Simulation summary

B2GP-PLYP-D3(BJ)//ωB97X-D3(BJ) gives the vapor-phase elimination of atomic O from IrO$_2$I to give IrOI (remark: not checked against measurements; includes a large, rough spin-orbit shift; a ground state's spin is unsure) a BDE at 0 K of 5.64 eV.
ωB97M-V//ωB97X-D3(BJ) gives the gas-phase dissociation PdCpF → PdF + Cp (remark: not checked against measurements; a ground state's spin is unsure) a BDE at 0 K of 2.05 eV.
B2GP-PLYP-D3(BJ)//ωB97X-D3(BJ) predicts that the vapor-phase elimination of atomic O from NiO$_2$ to give NiO (remark: not checked against measurements; a ground state's spin is unsure; spin-contaminated) has a BDE at 0 K of 3.22 eV.
B2GP-PLYP-D3(BJ)//ωB97X-D3(BJ) gives the gas-phase dissociation CF2=CFCH=CH2 → CH2CHCFCF + F (parent molecule: 1,1,2-trifluoro-1,3-butadiene) (remark: not checked against measurements) a BDE at 0 K of 5.48 eV.
PBE0-D3(BJ)//ωB97X-D3(BJ) gives the gas-phase dissociation GaH(OiPr) → GaH + OiPr (remark: not checked against measurements) a BDE at 0 K of 2.34 eV.
B2GP-PLYP-D3(BJ)//ωB97X-D3(BJ) gives the gas-phase dissociation TaO2I → TaO2 + I (remark: not checked against measurements) a BDE at 0 K of 3.30 eV.
B2GP-PLYP-D3(BJ)//ωB97X-D3(BJ) gives the gas-phase dissociation SnCp(OH) → SnCp + OH (remark: not checked against measurements) a BDE at 0 K of 4.02 eV.
PBE0-D3(BJ)//ωB97X-D3(BJ) gives the vapor-phase elimination of atomic O from MoO(OH) to give Mo(OH) (remark: not checked against measurements) a BDE at 0 K of 6.39 eV.
B2GP-PLYP-D3(BJ)//ωB97X-D3(BJ) gives the vapor-phase elimination of atomic I from MoCl$_4$I to give MoCl$_4$ (remark: not checked against measurements) a BDE at 0 K of 0.98 eV.
PBE0-D3(BJ)//ωB97X-D3(BJ) gives cleavage of the ZrCl$_3$–SiH$_3$ bond in gas-phase Zr(SiH$_3$)Cl$_3$ (remark: not checked against measurements) a BDE at 0 K of 2.32 eV.
r²SCAN-D4//ωB97X-D3(BJ) predicts that the gas-phase dissociation WO2(OMe)2 → WO2(OMe) + OCH3 (remark: not checked against measurements) has a BDE at 0 K of 4.54 eV.
B2GP-PLYP-D3(BJ)//ωB97X-D3(BJ) predicts that the vapor-phase elimination of atomic O from ReOF to give ReF (remark: not checked against measurements; a ground state's spin is unsure) has a BDE at 0 K of 6.82 eV.
CCSD(T)//ωB97X-D3(BJ) predicts that the gas-phase dissociation WO2Cl → WO2 + Cl (remark: not checked against measurements; some of this molecule's thresholds have a large triples correction) has a BDE at 0 K of 4.76 eV.
ωB97M-V//ωB97X-D3(BJ) gives the gas-phase dissociation Ru(EtCp) → Ru + EtCp (remark: not checked against measurements; an atom's spin-orbit lowering may be too small) a BDE at 0 K of 3.28 eV.
CCSD(T)//ωB97X-D3(BJ) predicts that the gas-phase dissociation FeCl2 → FeCl + Cl (remark: not checked against measurements; a ground state's spin is unsure) has a BDE at 0 K of 4.68 eV.
B2GP-PLYP-D3(BJ)//ωB97X-D3(BJ) predicts that the vapor-phase elimination of atomic Cl from InCl$_2$(OCH$_2$CF$_3$) to give InCl(OCH$_2$CF$_3$) (remark: not checked against measurements) has a BDE at 0 K of 3.69 eV.